| compound | space group | theory | electron-phonon mass enhancement parameter λ |
|---|---|---|---|
| TbCoGa5 | P4/mmm | linear response in r2SCAN | 0.28 |